Calculated properties

At the r2SCAN + SOC level, La2Co3Ni (space group #166) shows a μ_orb of La (spins ∥ c) of -0.010 Bohr magnetons.
According to r2SCAN + SOC, BiFeO3 (space group R-3c) has a μ_orb of Fe (spins ∥ c) of 0.018 Bohr magnetons and a Fe orbital magnetic moment (spin quantization axis along a) of 0.018 Bohr magnetons.
At the r2SCAN + SOC level, Rb2PtO2 (space group #139) shows a μ_orb of O (spins ∥ c) of -0.027 Bohr magnetons and a μ_orb of Pt (spins ∥ [1 −1 0]) of 0.254 Bohr magnetons.
At the r2SCAN + SOC level, Ni2Rh2Ir (space group #166) shows a μ_orb of Rh (spins ∥ c) of 0.015 Bohr magnetons and a Rh orbital magnetic moment (spin quantization axis along a) of 0.021 Bohr magnetons.
According to r2SCAN + SOC, CrSe3 (space group #11) has an orbital magnetic moment of chromium with spins along the b axis of 0.003 Bohr magnetons and a m_orb(Cr) for M ∥ [1 0 0.91] of 0.006 Bohr magnetons.
At the r2SCAN + SOC level, NbCrIr2 (space group #123) shows an orbital magnetic moment of iridium with spins along the b axis of 0.051 Bohr magnetons, a Cr orbital magnetic moment (spin quantization axis along a) of 0.036 Bohr magnetons and an Ir orbital magnetic moment (spin quantization axis along a) of 0.009 Bohr magnetons.
At the r2SCAN + SOC level, CrMn2Ru (space group #123) shows a μ_orb of Cr (spins ∥ c) of -0.005 Bohr magnetons, a μ_orb of Mn (spins ∥ c) of 0.016 Bohr magnetons, a Cr orbital magnetic moment (spin quantization axis along a) of -0.010 Bohr magnetons and a Mn orbital magnetic moment (spin quantization axis along a) of 0.017 Bohr magnetons.
At the r2SCAN + SOC level, MnNi2Rh (space group P4/mmm) shows a μ_orb of Mn (spins ∥ c) of 0.027 Bohr magnetons, a μ_orb of Rh (spins ∥ c) of 0.003 Bohr magnetons, a Mn orbital magnetic moment (spin quantization axis along a) of 0.019 Bohr magnetons, a Ni orbital magnetic moment (spin quantization axis along a) of 0.040 Bohr magnetons and a Rh orbital magnetic moment (spin quantization axis along a) of 0.007 Bohr magnetons.
According to r2SCAN + SOC, MgFe2Pd8 (space group C2/m) has an orbital magnetic moment of iron with spins along the b axis of 0.055 Bohr magnetons and a m_orb(Fe) for M ∥ [0.48 0 1] of 0.061 Bohr magnetons.
At the r2SCAN + SOC level, Ti4MnSb2 (space group #140) shows a μ_orb of Ti (spins ∥ c) of -0.012 Bohr magnetons, a μ_orb of Mn (spins ∥ c) of 0.010 Bohr magnetons, a μ_orb of Sb (spins ∥ c) of 0.003 Bohr magnetons, a Ti orbital magnetic moment (spin quantization axis along a) of -0.012 Bohr magnetons, a Mn orbital magnetic moment (spin quantization axis along a) of 0.007 Bohr magnetons and a Sb orbital magnetic moment (spin quantization axis along a) of 0.004 Bohr magnetons.
At the r2SCAN + SOC level, CrNiRhIr (space group #25) shows a μ_orb of Rh (spins ∥ c) of 0.045 Bohr magnetons and a μ_orb of Ir (spins ∥ c) of 0.124 Bohr magnetons.
At the r2SCAN + SOC level, LiEu4(CN2)3I3 (space group #194) shows a μ_orb of I (spins ∥ c) of 0.002 Bohr magnetons and an I orbital magnetic moment (spin quantization axis along a) of 0.002 Bohr magnetons.
At the r2SCAN + SOC level, TlGd(SeO4)2 (space group #164) shows a μ_orb of Gd (spins ∥ c) of 0.016 Bohr magnetons and a Gd orbital magnetic moment (spin quantization axis along a) of 0.016 Bohr magnetons.
According to r2SCAN + SOC, MnFe5 (space group #38) has a Mn orbital magnetic moment (spin quantization axis along a) of 0.002 Bohr magnetons and a μ_orb of Mn (spins ∥ c) of 0.001 Bohr magnetons.
At the r2SCAN + SOC level, MnCo2GaN (space group #123) shows a μ_orb of Mn (spins ∥ c) of 0.022 Bohr magnetons, a μ_orb of Co (spins ∥ c) of 0.016 Bohr magnetons, a μ_orb of Ga (spins ∥ c) of -0.002 Bohr magnetons and a Mn orbital magnetic moment (spin quantization axis along a) of 0.010 Bohr magnetons.
At the r2SCAN + SOC level, Fe3Al2 (space group #43) shows an Al orbital magnetic moment (spin quantization axis along a) of -0.002 Bohr magnetons and a μ_orb of Al (spins ∥ c) of -0.003 Bohr magnetons.
At the r2SCAN + SOC level, SrFeO2Br (space group #12) shows a m_orb(Fe) for M ∥ [0.44 1 −0.31] of 0.018 Bohr magnetons and a m_orb(Fe) for M ∥ [−0.17 1 0.18] of 0.017 Bohr magnetons.
At the r2SCAN + SOC level, FePt4Ag (space group #123) shows a μ_orb of Fe (spins ∥ c) of 0.069 Bohr magnetons and a Fe orbital magnetic moment (spin quantization axis along a) of 0.071 Bohr magnetons.
According to r2SCAN + SOC, MoPt2-type CrNi2 has a Cr orbital magnetic moment (spin quantization axis along a) of 0.009 Bohr magnetons and an orbital magnetic moment of chromium with spins along the b axis of -0.001 Bohr magnetons.
At the r2SCAN + SOC level, GeV(BO3)2 (space group #148) shows a m_orb(V) for M ∥ [1 0.50 0.08] of -0.027 Bohr magnetons.
At the r2SCAN + SOC level, MgCrPd14 (space group #123) shows a μ_orb of Cr (spins ∥ c) of 0.030 Bohr magnetons and a μ_orb of Cr (spins ∥ [110]) of 0.034 Bohr magnetons.
According to r2SCAN + SOC, Co3Ni4Rh (space group #12) has a m_orb(Rh) for M ∥ [0.94 0 1] of 0.041 Bohr magnetons and a m_orb(Rh) for M ∥ [−0.01 0 1] of 0.051 Bohr magnetons.
At the r2SCAN + SOC level, ZrCoRhIn (space group F-43m) shows a μ_orb of Rh (spins ∥ c) of 0.020 Bohr magnetons and a Rh orbital magnetic moment (spin quantization axis along a) of 0.009 Bohr magnetons.
At the r2SCAN + SOC level, Ti2FeIr2CuAl2 (space group #115) shows a μ_orb of Fe (spins ∥ c) of 0.047 Bohr magnetons and a Fe orbital magnetic moment (spin quantization axis along a) of 0.041 Bohr magnetons.